DFT results

CsHgInBr6 (P312, trigonal) was studied in DFT-r2SCAN, where its electron effective mass m* equals 0.57 m_e.